First-principles data

According to vdW-DF, a S(P) center in As2In6PSb3 (space group P3m1) (substituted fraction x = 1/4) (remark: doubtful: it includes the strain energy of another functional's geometry) has a substitution energy of -0.73 eV. According to GGA-PBEsol, Pb substituting for Pd in L12 FePd3 (space group Pm-3m) (1 in 24) has a substitution energy of 0.44 eV.